Calculated properties

Within DD-PBE0 on HSE06 geometries, a Co(Ti) center in antiferrodistortive TiSrO₃ (charge +1, spin 1, about C1 symmetry, nucleus: Sr with 12 O at 2.66 to 2.87 Å, 3.33 Å from the atom with the most spin, mean of 3 alike) (remark: a lower, rearranged state exists; some of the distortion may be the host's own; the isotropic part lacks core polarization) is found to have an isotropic hyperfine interaction constant A_iso for ⁸⁷Sr of -0.91 MHz and a ⁸⁷Sr anisotropic hyperfine coupling b (A∥ = a + 2b) of -0.28 MHz. Nb(Hf)-Sr(Hf) in monoclinic HfO₂ (charge 0, spin 1/2, about C1 symmetry, nucleus: Sr with 7 O at 2.33 to 2.47 Å, part of the defect, 2.37 Å from the atom with the most spin) was studied in PBEsol on HSE06 geometries (remark: this charge is never the stable one; the isotropic part lacks core polarization), where its isotropic hyperfine interaction constant A_iso for ⁸⁷Sr equals -13.3 MHz and its ⁸⁷Sr anisotropic hyperfine coupling b (A∥ = a + 2b) equals -5.84 MHz. C(O)-Sr(Hf) in ordered Hf₀.₅Zr₀.₅O₂ (Pc, monoclinic) (polar orthorhombic phase, Hf and Zr in alternate (001) planes, charge +1, spin 1/2, on the O site with 2 Hf and 2 Zr at a mean 2.19 Å, about C1 symmetry, nucleus: Sr with 7 O at 2.26 to 3.08 Å, part of the defect, 3.13 Å from the atom with the most spin) was studied in DD-PBE0 on HSE06 geometries (remark: this charge is never the stable one; the isotropic part lacks core polarization), where its isotropic hyperfine interaction constant A_iso for ⁸⁷Sr equals 0.54 MHz and its ⁸⁷Sr anisotropic hyperfine coupling b (A∥ = a + 2b) equals -0.07 MHz. Within DD-PBE0 on HSE06 geometries, N on O's site next to Sr on La's site in hexagonal La2O3 (P-3m1) (charge +3, spin 1/2, on the O site with 4 La at a mean 2.39 Å, about C1 symmetry, nucleus: Sr with 7 O at 2.42 to 2.86 Å and 1 N at 2.66 Å, part of the defect, 2.66 Å from the atom with the most spin) (remark: the isotropic part lacks core polarization) is found to have an isotropic hyperfine interaction constant A_iso for ⁸⁷Sr of -3.37 MHz and a ⁸⁷Sr anisotropic hyperfine coupling b (A∥ = a + 2b) of -0.46 MHz.